Simulation summary

1. cubic intermetallic Y$_3$In (No. 221): PBE net magnetic moment μ 0.19 μ_B/atom